r2SCAN+rVV10 shifted to the HSE06 gap gives ordered AgAlTe1.5Se0.5 [#5] a n(0) of 2.66, a high-frequency dielectric constant of 7.09, a real part of the complex refractive index at 589 nm of 2.97, a double refraction at long wavelengths of 0.042, a birefringence at 589 nm of 0.052 and a photon energy at which the direct absorption coefficient reaches 1 μm⁻¹ of 2.27 eV.
r2SCAN+rVV10 shifted to the HSE06 gap gives Ba2BiUS6 [C2/m] a n(0) of 2.65, a high-frequency dielectric constant of 7.01, a real part of the complex refractive index at 589 nm of 2.94, a double refraction at long wavelengths of 0.045, a birefringence at 589 nm of 0.034 and a photon energy at which the direct absorption coefficient reaches 1 μm⁻¹ of 2.55 eV.
r2SCAN+rVV10 shifted to the HSE06 gap gives Pb4I3Br5 [P3m1] a n(0) of 2.30, a high-frequency dielectric constant of 5.29, a real part of the complex refractive index at 589 nm of 2.44, a double refraction at long wavelengths of 0.072, a birefringence at 589 nm of 0.088 and a νd of 13.
r2SCAN+rVV10 shifted to the HSE06 gap predicts that BaGa4Te7 [Pmn21] has a n(0) of 2.94, a high-frequency dielectric constant of 8.65, a real part of the complex refractive index at 589 nm of 3.55, a double refraction at long wavelengths of 0.180, a birefringence at 589 nm of 0.290 and a photon energy at which the direct absorption coefficient reaches 1 μm⁻¹ of 1.91 eV.
r2SCAN shifted to the HSE06 gap predicts that Ba3SrNb2O9 [P63/mmc] has a n(0) of 1.96, a high-frequency dielectric constant of 3.85, a real part of the complex refractive index at 589 nm of 2.00, a double refraction at long wavelengths of 0.059, a birefringence at 589 nm of 0.065 and a νd of 35.
r2SCAN shifted to the HSE06 gap predicts that Gd2H4Te [#166] has a n(0) of 2.81, a high-frequency dielectric constant of 7.88, a real part of the complex refractive index at 589 nm of 3.17, a double refraction at long wavelengths of 0.036, a birefringence at 589 nm of 0.005 and a photon energy at which the direct absorption coefficient reaches 1 μm⁻¹ of 2.42 eV.
r2SCAN+U shifted to the HSE06 gap gives Ruddlesden-Popper Sr3Cr2O7 [#139] a n(0) of 2.35, a high-frequency dielectric constant of 5.53, a real part of the complex refractive index at 589 nm of 2.67, a double refraction at long wavelengths of 0.420, a birefringence at 589 nm of 0.899 and a photon energy at which the direct absorption coefficient reaches 1 μm⁻¹ of 2.54 eV.
r2SCAN shifted to the HSE06 gap gives Hg2PdNpO6 [#12] a n(0) of 2.53, a high-frequency dielectric constant of 6.39, a real part of the complex refractive index at 589 nm of 2.70, a double refraction at long wavelengths of 0.319, a birefringence at 589 nm of 0.333 and a photon energy at which the direct absorption coefficient reaches 1 μm⁻¹ of 2.88 eV.
r2SCAN+rVV10 shifted to the HSE06 gap predicts that Rb2Er2PaS6 [#12] has a n(0) of 2.10, a high-frequency dielectric constant of 4.41, a real part of the complex refractive index at 589 nm of 2.39, a double refraction at long wavelengths of 0.164, a birefringence at 589 nm of 0.475 and a photon energy at which the direct absorption coefficient reaches 1 μm⁻¹ of 2.02 eV.
r2SCAN+U shifted to the HSE06 gap predicts that Ag2ZnFeF7 weberite has a n(0) of 1.64, a high-frequency dielectric constant of 2.69, a real part of the complex refractive index at 589 nm of 1.68, a double refraction at long wavelengths of 0.021, a birefringence at 589 nm of 0.032 and a νd of 16.
r2SCAN shifted to the HSE06 gap predicts that BaCd2O3 [#59] has a n(0) of 2.10, a high-frequency dielectric constant of 4.41, a real part of the complex refractive index at 589 nm of 2.21, a double refraction at long wavelengths of 0.050, a birefringence at 589 nm of 0.045 and a photon energy at which the direct absorption coefficient reaches 1 μm⁻¹ of 2.53 eV.
r2SCAN+rVV10 shifted to the HSE06 gap predicts that ordered Zr0.5Ti0.5S2 [#10] has a n(0) of 3.24, a high-frequency dielectric constant of 10.5, a real part of the complex refractive index at 589 nm of 4.07, a double refraction at long wavelengths of 0.570, a birefringence at 589 nm of 0.637 and a photon energy at which the direct absorption coefficient reaches 1 μm⁻¹ of 1.39 eV.
r2SCAN shifted to the HSE06 gap gives KEuFeH6 [F-43m] a n(0) of 2.15, a high-frequency dielectric constant of 4.64, a real part of the complex refractive index at 589 nm of 2.94, a photon energy at which the direct absorption coefficient reaches 1 μm⁻¹ of 2.26 eV, a calculated blueshift of the absorption onset from the bandgap of 0.19 eV and a photon energy at which the direct absorption coefficient reaches 10 μm⁻¹ of 2.28 eV.
r2SCAN shifted to the HSE06 gap predicts that AgTeO2(NO3) [Pbcn] has a n(0) of 2.00, a high-frequency dielectric constant of 4.00, a real part of the complex refractive index at 589 nm of 2.06, a double refraction at long wavelengths of 0.033, a birefringence at 589 nm of 0.033 and a νd of 21.
r2SCAN+rVV10 shifted to the HSE06 gap gives C7H11MnN5O7 [#2] a n(0) of 1.65, a high-frequency dielectric constant of 2.73, a real part of the complex refractive index at 589 nm of 1.68, a double refraction at long wavelengths of 0.282, a birefringence at 589 nm of 0.306 and a νd of 38.
r2SCAN+rVV10 shifted to the HSE06 gap predicts that LiHgUCl6 [P312] has a n(0) of 2.00, a high-frequency dielectric constant of 4.00, a real part of the complex refractive index at 589 nm of 1.41, a double refraction at long wavelengths of 0.141, a birefringence at 589 nm of 0.632 and a photon energy at which the direct absorption coefficient reaches 1 μm⁻¹ of 1.59 eV.
r2SCAN+U shifted to the HSE06 gap gives BiCrNbO6 [#35] a n(0) of 2.53, a high-frequency dielectric constant of 6.38, a real part of the complex refractive index at 589 nm of 2.54, a double refraction at long wavelengths of 0.242, a birefringence at 589 nm of 0.191 and a photon energy at which the direct absorption coefficient reaches 1 μm⁻¹ of 1.65 eV.
r2SCAN shifted to the HSE06 gap predicts that KPuF4 [#123] has a n(0) of 1.51, a high-frequency dielectric constant of 2.27, a real part of the complex refractive index at 589 nm of 1.52, a double refraction at long wavelengths of 0.035, a birefringence at 589 nm of 0.038 and a νd of 81.
r2SCAN shifted to the HSE06 gap predicts that Cs2KZn2F7 [#139] has a n(0) of 1.53, a high-frequency dielectric constant of 2.34, a real part of the complex refractive index at 589 nm of 1.54, a double refraction at long wavelengths of 0.001, a birefringence at 589 nm of 0.001 and a νd of 84.
r2SCAN+rVV10 shifted to the HSE06 gap gives Cs2RbRhCl6 [#225] a n(0) of 1.76, a high-frequency dielectric constant of 3.11, a real part of the complex refractive index at 589 nm of 1.80, a νd of 29, a photon energy at which the direct absorption coefficient reaches 1 μm⁻¹ of 4.97 eV and a calculated blueshift of the absorption onset from the bandgap of 1.42 eV.
r2SCAN shifted to the HSE06 gap predicts that Cs2AgPu3O12 [R-3m] has a n(0) of 2.32, a high-frequency dielectric constant of 5.36, a real part of the complex refractive index at 589 nm of 2.65, a double refraction at long wavelengths of 0.069, a birefringence at 589 nm of 0.247 and a photon energy at which the direct absorption coefficient reaches 1 μm⁻¹ of 2.03 eV.
r2SCAN+rVV10 shifted to the HSE06 gap gives C30H18O6 [#2] a n(0) of 1.88, a high-frequency dielectric constant of 3.55, a real part of the complex refractive index at 589 nm of 1.99, a double refraction at long wavelengths of 0.321, a birefringence at 589 nm of 0.450 and a νd of 7.9.
r2SCAN shifted to the HSE06 gap predicts that KGdBeS3 [#63] has a n(0) of 2.13, a high-frequency dielectric constant of 4.53, a real part of the complex refractive index at 589 nm of 2.22, a double refraction at long wavelengths of 0.123, a birefringence at 589 nm of 0.150 and a νd of 18.
r2SCAN+rVV10 shifted to the HSE06 gap gives K2MnSe2S [P-1] a n(0) of 2.73, a high-frequency dielectric constant of 7.46, a real part of the complex refractive index at 589 nm of 2.44, a double refraction at long wavelengths of 0.741, a birefringence at 589 nm of 1.290 and a photon energy at which the direct absorption coefficient reaches 1 μm⁻¹ of 0.97 eV.
r2SCAN shifted to the HSE06 gap gives Mg2(SeO3)F2 [#62] a n(0) of 1.66, a high-frequency dielectric constant of 2.77, a real part of the complex refractive index at 589 nm of 1.68, a double refraction at long wavelengths of 0.096, a birefringence at 589 nm of 0.102 and a νd of 52.
r2SCAN+rVV10 shifted to the HSE06 gap gives KCuMgSe2 [#13] a n(0) of 2.15, a high-frequency dielectric constant of 4.63, a real part of the complex refractive index at 589 nm of 2.25, a double refraction at long wavelengths of 0.023, a birefringence at 589 nm of 0.019 and a νd of 15.
r2SCAN shifted to the HSE06 gap predicts that K3PdH3 [#136] has a n(0) of 1.94, a high-frequency dielectric constant of 3.75, a real part of the complex refractive index at 589 nm of 2.15, a double refraction at long wavelengths of 0.053, a birefringence at 589 nm of 0.148 and a photon energy at which the direct absorption coefficient reaches 1 μm⁻¹ of 2.58 eV.
r2SCAN+rVV10 shifted to the HSE06 gap gives ordered LiInTe1.5S0.5 [#5] a n(0) of 2.51, a high-frequency dielectric constant of 6.32, a real part of the complex refractive index at 589 nm of 2.80, a double refraction at long wavelengths of 0.032, a birefringence at 589 nm of 0.091 and a photon energy at which the direct absorption coefficient reaches 1 μm⁻¹ of 2.37 eV.
r2SCAN shifted to the HSE06 gap gives CsPrP4O12 [#4] a n(0) of 1.56, a high-frequency dielectric constant of 2.44, a real part of the complex refractive index at 589 nm of 1.57, a double refraction at long wavelengths of 0.009, a birefringence at 589 nm of 0.009 and a νd of 75.
r2SCAN shifted to the HSE06 gap predicts that Ba2InO3Br [#129] has a n(0) of 1.95, a high-frequency dielectric constant of 3.81, a real part of the complex refractive index at 589 nm of 2.00, a double refraction at long wavelengths of 0.007, a birefringence at 589 nm of 0.008 and a νd of 28.
r2SCAN+rVV10 shifted to the HSE06 gap gives C14H17N5OS2Zn [#2] a n(0) of 1.78, a high-frequency dielectric constant of 3.18, a real part of the complex refractive index at 589 nm of 1.84, a double refraction at long wavelengths of 0.125, a birefringence at 589 nm of 0.154 and a νd of 16.
r2SCAN+rVV10 shifted to the HSE06 gap gives C27H18Br2 [C2] a n(0) of 1.82, a high-frequency dielectric constant of 3.32, a real part of the complex refractive index at 589 nm of 1.88, a double refraction at long wavelengths of 0.158, a birefringence at 589 nm of 0.185 and a νd of 17.